With DFT-HSE06, we obtain for Al$_\text{Ge}$–F$_\text{O}$ in α-quartz germanium dioxide (charge -1, spin 1/2, about C1 symmetry, nucleus: O with 1 Ge at 1.71 Å and 1 Al at 1.74 Å, 3.23 Å from the atom with the most spin) (remark: this charge is never the stable one) a ¹⁷O HFC principal value A$_{ii}$ (lowest in magnitude) of -22.4 MHz, an intermediate-magnitude principal value of the ¹⁷O hyperfine tensor of -22.5 MHz, a largest-magnitude principal value of the ¹⁷O hyperfine tensor of -25.7 MHz and a core-polarization contribution to the ¹⁷O isotropic hyperfine coupling constant of 0.24 MHz.
Calculations on the substitution step from [AsO$_{2}$(H$_{3}$SiO$_{4}$)(OH)]⁻ to [AsO$_{2}$(H$_{3}$SiO$_{4}$)$_{2}$]⁻ in water (H$_{4}$SiO$_{4}$ consumed, H$_{2}$O released) (ligand, in any protonation state: silicate) with DLPNO-CCSD(T)/CBS//B3LYP-D4 plus ωB97M-V/SMD solvation with no outer waters (remark: not checked against measurements, and ωB97M-V/SMD's mean absolute error on binding constants is 9.3 log units) yield a log10(K$_{eq}$) at T = 25 °C of -1.1.
Calculations on an O atom (bonded to 1 Ga and 3 Zn; 3.01 Å from the defect) at an O vacancy (charge +2; the missing O was bonded to 1 Ga and 3 Zn; nearest metals Zn at 2.2 Å, Zn at 2.3 Å, Zn at 2.3 Å, Ga at 2.7 Å and Zn at 3.2 Å) in amorphous In-Ga-Zn oxide (In:Ga:Zn = 1:1:2) with DFT-r2SCAN (remark: such values missed their lab check; a learned potential made the glass) yield a NQCC C_Q for ¹⁷O of 2.26 MHz and a η (EFG) of 0.77.
Calculations on gaseous RhOF2 (name: difluorooxorhodium) with G0W0@ωB97X-D3(BJ)//ωB97X-D3(BJ) (remark: not checked against measurements) yield a binding energy of occupied level 13, counted from the highest, with levels of like energy grouped of 17.8 eV, a binding energy of occupied level 14, counted from the highest, with levels of like energy grouped of 17.9 eV, a binding energy of occupied level 15, counted from the highest, with levels of like energy grouped of 30.8 eV, a binding energy of occupied level 16, counted from the highest, with levels of like energy grouped of 31.8 eV and a binding energy of occupied level 17, counted from the highest, with levels of like energy grouped of 35.9 eV.
With HSE06 on r2SCAN geometries, we obtain for an O atom (bonded to 2 In and 1 Ga; 3.99 Å from the defect) at an O vacancy holding one H (charge -1; as H on metal; the missing O was bonded to 1 In, 2 Ga and 1 Zn; nearest metals Ga at 1.6 Å, Ga at 1.8 Å, Zn at 2.5 Å, In at 2.8 Å and Ga at 3.3 Å) in amorphous In-Ga-Zn oxide (In:Ga:Zn = 2:3:1) (remark: such values missed their lab check; a learned potential made the glass; metals trap two of the electrons, and in HSE06 such forms are almost never as stable as charge +1) a NQCC C_Q for ¹⁷O of -2.57 MHz.
With r2SCAN + one-dimensional multiphonon theory with HSE06 coupling, we obtain for Al on Si's site next to C on Si's site in β-Si3N4 in P63/m (net spin 1 μB at charge 0 and 0 μB at charge -1, in a metastable form at charge 0) (remark: from an extrapolated curve; near or past the s-wave limit, so it only shows fast capture; such values missed their lab check badly, and real capture can be far faster) a direct multiphonon-emission cross section for valence-band hole capture at 300 K, q = -1 of 9.4e-14 cm².
Calculations on an Ir$_\text{Al}$ center in alpha-alumina in R$\bar{3}$c (charge +1, spin 1/2, about C3 symmetry, nucleus: O with 4 Al at 1.85 to 1.97 Å, 4.38 Å from the atom with the most spin, mean of 3 alike) with r2SCAN on HSE06 geometries (remark: in a test radical the isotropic part was over 25% off the all-electron value) yield a ¹⁷O hyperfine coupling (A$_{xx}$ + A$_{yy}$ + A$_{zz}$)/3 of -1.82 MHz and a ¹⁷O anisotropic HFCC A$_{aniso}$ (A∥ = A$_{iso}$ + 2A_aniso) of -0.69 MHz.
With DFT-r2SCAN, we obtain for one impact of a neutral 50 eV Ar atom on α-cristobalite SiO$_{2}$(101) with 4.9 single silanols per nm², after adding 4.9 HCl per nm² (incident along the normal, aimed at a point 0.1 Å from the highest Si atom, on a line that passes 1.42 Å from Cl 2.3 Å above the top and 0.07 Å from H 0.8 Å above the top, slab at 0 K) (remark: not checked against measurements; a longer run might end differently; one trajectory, not a mean) a permanent energy change from the Ar impact (relaxed slab with the Ar and any ejected species at rest, vs. untouched slab and free projectile) of 4.89 eV.
Calculations on N$_\text{O}$–Si$_\text{Al}$ in rhombohedral perovskite lanthanum aluminate (in its lowest form at each charge) with DFT-r2SCAN (remark: not checked against measurements) yield a charge-state transition level (+/0) referenced to the VBM of 1.04 eV.
With rev-vdW-DF2, we obtain for Al(N(CH3)2)2(acac) adsorbed on Al/Cu-terminated η2-CuAl(001) (axes b < c < a) (acac: acetylacetonate) a zero-point energy change on adsorption (ΔZPE) of 0.02 eV, an adsorbate net charge from Bader charge analysis of -1.88 e, a ΔΦ (after minus before adsorption) at one adsorbate per 1.48 nm² of -0.36 eV and an upper end of the adsorbate's harmonic vibrational spectrum of 3061 cm-1.
Calculations on the reaction CH3OH* → CH2OH* + H* on Mo(321) precovered with 1.2 PhEt per nm² (1.67 nm² cell, PhEt: ethylbenzene) with optB88-vdW//rev-vdW-DF2 (remark: not checked against measurements) yield a reaction energy at infinite separation of the adsorbed species of -0.62 eV.
With HSE06 on r2SCAN geometries, we obtain for a Zn atom (bonded to 4 O; 3.95 Å from the defect) at interstitial H (charge -1; as a hydroxyl; nearest metals Ga at 2.5 Å, Ga at 2.5 Å, Ga at 2.5 Å, Zn at 2.6 Å and Ga at 3.2 Å) in amorphous Ga-Zn mixed oxide with a molar Ga-to-Zn ratio of 5:1 (remark: such values missed their lab check; a learned potential made the glass; metals trap two of the electrons) a ⁶⁷Zn quadrupolar coupling constant C_Q of -17.9 MHz.
With rev-vdW-DF2 on r2SCAN+rVV10 geometries, we obtain for the reaction La-O + NH3 → La-NH2 + H-O of one molecule with one La-O bond in amorphous phase of La$_{2}$Si$_{2}$O$_{7}$ (at one 2.16 Å bond picked for a low transition state and for a low product, with the attacked La bonded to 6 O, and the leaving O to 3 La at angles of 127° and 138° to the bond) (remark: barely checked against measurements; a learned potential made the glass; probably about 0.2 eV too low, to judge by coupled cluster on molecules; the search is unsure in glasses with a metal; the attacked bond doesn't fully break) a transition state energy E$_{TS}$ (referenced to the free gas and pristine glass) of 0.04 eV and a barrier height from the molecule's lowest-energy configuration adjacent to the bond of 1.04 eV.
Calculations on interstitial oxygen near the interface between amorphous HfO$_{2}$ and the underlying amorphous InGaZn$_{4}$O$_{7}$ (0.1 Å into the amorphous HfO2 from interface 2, bonded to 1 O at charge +2, bonded to 2 Hf + 1 In at charge -2) with DFT-HSE06 (remark: one site in one model; a metastable level; the glass itself may hold the carrier; the defect moves or rebonds away from this site; not converged with the cell's size; its depth differs with its charge; this method missed its lab check) yield a trap energy E$_{T}$ − E$_{V}$ for the -1/-2 transition, with respect to the a-InGaZn$_{4}$O$_{7}$ valence band of 0.90 eV, an energy from the -1/-2 transition level up to the amorphous InGaZn$_{4}$O$_{7}$ CBM of 1.57 eV, a trap energy E$_{T}$ − E$_{V}$ for the -1/-2 transition, with respect to the a-HfO$_{2}$ valence band of 0.91 eV and an energy from the -1/-2 transition level up to the amorphous HfO$_{2}$ CBM of 4.64 eV.
Calculations on interstitial Li in amorphous Ta$_{75}$Si$_{25}$ (relaxed from the largest voids, mean over sites) with DFT-r2SCAN (remark: not checked against measurements; a learned potential made the glass) yield a dissolution energy relative to bulk Li of 1.42 eV.
With DD-r2SCAN, we obtain for a Hf$_\text{Mg}$ center in MgO (magnesium oxide) (net spin 0 μB at charge +2 and 1 μB at charge +1) (remark: the carrier changes its orbital on the way; such barriers missed their lab check, and real ones can be far lower) a Marcus electron-capture barrier, q = +2 of 0.07 eV.
Calculations on an Os$_\text{Ga}$ center in β-gallium oxide in C2/m (charge +2, spin 3/2, on the Ga site with 6 O at a mean 2.00 Å, about Cs symmetry, nucleus: O with 2 Ga at 1.89 Å and 1 Os at 1.94 Å, 1.94 Å from the atom with the most spin) with DFT-HSE06 yield a ¹⁷O hyperfine coupling (A$_{xx}$ + A$_{yy}$ + A$_{zz}$)/3 of -3.54 MHz, a ¹⁷O anisotropic HFCC A$_{aniso}$ (A∥ = A$_{iso}$ + 2A_aniso) of -5.09 MHz, an e²qQ/h for ¹⁷O of 6.04 MHz, a quadrupole asymmetry parameter of 0.46, a site spin magnetisation (Voronoi-cell integration) of 0.145 electrons and a s-orbital spin population in the atom's PAW sphere of 0.002 electrons.
With optB86b-vdW on r2SCAN geometries, we obtain for vacancy-assisted Ir migration in hexagonal WC (tungsten carbide) in P$\bar{6}$m2 (on W's site, paired with a vacancy of W) (remark: not checked against measurements; activation energies built on it missed their lab check) a migration barrier within the (001) plane of 4.20 eV, an upper limit on the migration energy for diffusion in all three dimensions of 4.34 eV and a highest transition-state energy among the impurity hops, referenced to the ground-state impurity–vacancy complex of 4.20 eV.
With RPBE//rev-vdW-DF2, we obtain for dissociation of adsorbed AlClF into AlCl* and F* on Al-terminated NiAl(100) an energy barrier for the surface reaction from the adsorbed initial state of 0.34 eV.
With rev-vdW-DF2//r2SCAN+rVV10, we obtain for the reaction ZrCp(NMe2)3 → Zr(C5H5)(NMe2)2* + NMe2* (dissociative adsorption) on m-HfO$_{2}$($\bar{1}$11) (clean) (1.31 nm² cell) (remark: not checked against measurements; a more strongly bound state lies off this path) an adsorption energy before reaction (negative if bound) of -2.19 eV.
With DFT-HSE06, we obtain for defect complex of an oxygen vacancy and an added nitrogen atom near the a-Al$_{2}$O$_{3}$/a-InGaZn$_{4}$O$_{7}$ heterointerface (1.0 Å into the amorphous InGaZn4O7 from interface 1) (remark: one site in one model) a net spin moment, q = +5 of 0.00 μB, a distance from the N atom to its nearest bonded neighbor, O, in the +5 charge state of 1.207 Å and an IAO charge on the nitrogen atom (q = +5) of 0.38 e.
With r2SCAN+rVV10, we obtain for an N atom (in C6H18N3Zr; bonded to 2 C and Zr) of the adsorbed product of the step O-H* + Zr(NMe2)4 → O-Zr(NMe2)3* + HNMe2 on hydroxylated anatase TiO$_{2}$(001) surface (4.7 terminal OH/nm²) (coverage 0.78 per nm²) (remark: the real surface's full reconstruction is left out; the product may have lower forms) a N–C bond length of 1.45 Å, a N–Zr bond length of 2.07 Å and a height h above the top non-H atom of the adsorbate-free slab of 2.5 Å.
With DFT-r2SCAN, we obtain for an extra Al atom in amorphous Si2N2O (charge +1, mean over cells) (remark: a learned potential made the glass; the guest binds to a flaw of the glass in some cells) an atoms-in-molecules charge of Al in the pre-migration state of 2.58 e, a net magnetic moment (spin) before the hop of 0.0 μB, a NN distance of Al (initial state, IS, of the migration path) of 1.79 Å and a lattice strain energy of the amorphous network before the migration jump of 7.85 eV.
With PBEsol on r2SCAN geometries, we obtain for the recoil ejection of Cl from the surface of Si$_{0.5}$Ge$_{0.5}$(100)-(2×1) with one H per dimer atom and 3.3 Cl per nm² substituted for H (kick along the outward normal to the Cl atom, which has 1 Cl-Si bond to the surface and is outermost, 1.22 nm² cell at 0 K) (remark: not checked against measurements) a neutral Cl removal energy at frozen geometry of 4.42 eV.